Simulation summary

B1WC gives SnS2 [R-3m] (+2.4% uniaxial strain along [1-100], other dimensions held) a calculated electronic band gap of 2.08 eV. In the lab, SnS2 (P-3m1) shows a band gap of 2.21 eV (single crystal, grown by chemical vapor transport). SevenNet-l3i5+D3(BJ) (machine-learned potential) predicts that Al$_{2}$CF$_{2}$ [No. 166] (remark: doubtful: it relaxed to a cell whose proportions differ from the given one's by over 8%) has a lowest optical-branch frequency at the BZ center (negative for an imaginary mode) of 187.8 1/cm.